Calculated properties

the aqueous half-reaction [MoO3F2(H2O)]²⁻ + H⁺ + e⁻ ⇌ [MoOF2(OH)3]²⁻ by r2SCAN-D4/SMD//B3LYP-D4 with 12 explicit outer waters (remark: the method's mean absolute error on like measurements is 0.30 V) -> standard reduction potential vs SHE -0.37 V